amorphous Al2O3 with 7.2 OH per nm², F atom (bonded to Hf; one of 3 alike) of intact adsorbed HfF4, coverage 0.90 per nm² by r²SCAN on r²SCAN+rVV10 geometries (remark: one small patch, and a learned potential made the glass; the surface is metastable, as it has a lower form; a bond of the surface opens) → ground-state partial charge on F from Bader analysis -0.70 e, net Bader charge of the core-ionized fluorine atom, core-hole charge included 0.05 e, Bader electrons gained by the adsorbate upon core-hole creation (overestimates the charge transfer) 0.16, initial-state ΔBE(F 1s) range across like atoms (max − min) 0.42 eV
AlN(10-10), with one F on each top Al and one H on each top N, surface F atom (bonded to Al; level with the surface's top heavy atom; one of 6 alike) by r²SCAN on r²SCAN+rVV10 geometries → ground-state partial charge on F from Bader analysis -0.85 e, net Bader charge of the core-ionized fluorine atom, core-hole charge included 0.00 e
bare Si(100), with buckled dimers (p(2×2)), F atom (bonded to Si of the surface) of reacted SiF4 (split into F3Si (on Si) and F (on Si)), coverage 0.85 per nm² by r²SCAN on r²SCAN+rVV10 geometries (remark: other products may be lower) → ground-state partial charge on F from Bader analysis -0.86 e, net Bader charge of the core-ionized fluorine atom, core-hole charge included -0.06 e, Bader electrons gained by the adsorbate upon core-hole creation (overestimates the charge transfer) -0.08
pristine (-111) facet of m-HfO2, F atom (in C5HF6O2; bonded to C, and to Hf of the surface) of reacted hexafluoroacetylacetone (enol) (split into C5HF6O2 (on Hf) and H (on O)), coverage 0.76 × 10¹⁴ cm⁻² by r²SCAN on r²SCAN+rVV10 geometries (remark: other products may be lower) → ground-state partial charge on F from Bader analysis -0.68 e, net Bader charge of the core-ionized fluorine atom, core-hole charge included 0.03 e, Bader electrons gained by the adsorbate upon core-hole creation (overestimates the charge transfer) 0.10
non-crystalline Si3N4 functionalized with NH2 at 4.3 groups/nm² and NH at 4.3 groups/nm², F atom (bonded to Si of the surface; F-surface Si 1.61 Å) of reacted XeF2 (split into Xe (with no bond to the surface) and 2 × F (on Si)), coverage 0.86 × 10¹⁴ cm⁻² by r²SCAN on r²SCAN+rVV10 geometries (remark: one small patch, and a learned potential made the glass; the surface is metastable, as it has a lower form; other products may be lower) → ground-state partial charge on F from Bader analysis -0.86 e, net Bader charge of the core-ionized fluorine atom, core-hole charge included -0.04 e, Bader electrons gained by the adsorbate upon core-hole creation (overestimates the charge transfer) 0.17
bare MgO (100) substrate, F atom (bonded to C, and to Mg of the surface; one of 2 alike) of intact adsorbed CF2, coverage 0.71 × 10¹⁴ cm⁻² by r²SCAN on r²SCAN+rVV10 geometries (remark: at best metastable, as a reacted form is lower) → ground-state partial charge on F from Bader analysis -0.70 e, net Bader charge of the core-ionized fluorine atom, core-hole charge included 0.02 e, Bader electrons gained by the adsorbate upon core-hole creation (overestimates the charge transfer) 0.24
clean (111) surface of copper, F atom (bonded to Ta; F-Ta 1.88 Å; one of 4 alike) of intact adsorbed TaF5, coverage 1.14 × 10¹⁴ cm⁻² by r²SCAN on r²SCAN+rVV10 geometries → ground-state partial charge on F from Bader analysis -0.66 e, net Bader charge of the core-ionized fluorine atom, core-hole charge included 0.00 e, Bader electrons gained by the adsorbate upon core-hole creation (overestimates the charge transfer) 0.57
amorphous InGaZnO4 with 6.9 OH per nm², F atom (in F6Mo; bonded to Mo; one of 3 alike) of reacted MoF6 (turned into F6MoO (with O from the slab, on In and Zn)), coverage 0.86 per nm² by r²SCAN on r²SCAN+rVV10 geometries (remark: one small patch, and a learned potential made the glass; the surface is metastable, as it has a lower form; other products may be lower; less sure, as electrons probably drifted into a level that the hole pulls down) → net Bader charge of the core-ionized fluorine atom, core-hole charge included 0.06 e, Bader electrons gained by the adsorbate upon core-hole creation (overestimates the charge transfer) 0.28
clean NiSi(010) surface (indexed in Pnma with b as the shortest axis), F atom (bonded to W, and to Ni of the surface) of intact adsorbed WF6, coverage 0.89 × 10¹⁴ cm⁻² by r²SCAN on r²SCAN+rVV10 geometries (remark: the thin slab distorts; the surface is metastable, as it has a lower form; partly dissociated, with a bond stretched by over 18%; at best metastable, as a reacted form is lower) → ground-state partial charge on F from Bader analysis -0.67 e, net Bader charge of the core-ionized fluorine atom, core-hole charge included -0.03 e, Bader electrons gained by the adsorbate upon core-hole creation (overestimates the charge transfer) 0.68
clean (110) surface of molybdenum, F atom (in F5W; bonded to W) of the adsorbed product of the step WF6 → WF5* + F*, coverage 0.89 × 10¹⁴ cm⁻² by r²SCAN on r²SCAN+rVV10 geometries (remark: the product may have lower forms) → ground-state partial charge on F from Bader analysis -0.63 e
α-cristobalite SiO2(101) with 4.9 single silanols per nm², F atom (in FXe; bonded to Xe) of reacted XeF2 (split into FHOXe (with OH from the slab, with no bond to the surface) and F (on Si)), coverage 0.61 per nm² by r²SCAN on r²SCAN+rVV10 geometries (remark: other products may be lower) → ground-state partial charge on F from Bader analysis -0.62 e, net Bader charge of the core-ionized fluorine atom, core-hole charge included 0.04 e, Bader electrons gained by the adsorbate upon core-hole creation (overestimates the charge transfer) 0.34
4H-SiC in #186, complex formed by F in an interstitial position and F in an interstitial position, 4H polytype, charge 0, atom: F with 1 C at 1.57 Å and 1 Si at 1.67 Å, part of the defect by r2SCAN → ground-state q_Bader(F) -0.79 e
clean (110) surface of tungsten, F atom (bonded to 2 W of the surface) of adsorbed atomic F, coverage 0.88 × 10¹⁴ cm⁻² by r²SCAN on r²SCAN+rVV10 geometries → ground-state partial charge on F from Bader analysis -0.73 e, net Bader charge of the core-ionized fluorine atom, core-hole charge included -0.07 e, Bader electrons gained by the adsorbate upon core-hole creation (overestimates the charge transfer) 0.34
Ir(111), with a quarter layer of O in fcc hollows (2×2), F atom (in a molecule with no bond to the surface; bonded to Cl; F-Cl 1.69 Å) of intact adsorbed ClF3, coverage 0.98 per nm² by r²SCAN on r²SCAN+rVV10 geometries (remark: partly dissociated, with a bond stretched by over 18%; at best metastable, as a reacted form is lower; a charge-transfer final state, so the main line may lie higher) → net Bader charge of the core-ionized fluorine atom, core-hole charge included 0.04 e, Bader electrons gained by the adsorbate upon core-hole creation (overestimates the charge transfer) 0.97
ZnSe in #216, F substituting for Se at the (111) coherent twin boundary, ortho-twin, in the +1 charge state by r2SCAN → fluorine Bader net charge at the nearest site to the fault plane -0.80 e, nearest-neighbor distance of F on the site nearest the fault plane 2.013 Å, fluorine Bader net charge away from the fault (bulk-like site) -0.80 e, nearest-neighbor distance of F far from the fault 2.016 Å
TiN(111), with a full layer of O in the places of the next N, and H on one O in three, F atom (in F2N; bonded to N; accepting an H bond from O) of reacted NF3 (split into F2N (on Ti) and F (on Ti)), coverage 1.08 per nm² by r²SCAN on r²SCAN+rVV10 geometries (remark: an idealized termination; other products may be lower) → ground-state partial charge on F from Bader analysis -0.37 e, net Bader charge of the core-ionized fluorine atom, core-hole charge included 0.11 e, Bader electrons gained by the adsorbate upon core-hole creation (overestimates the charge transfer) 0.70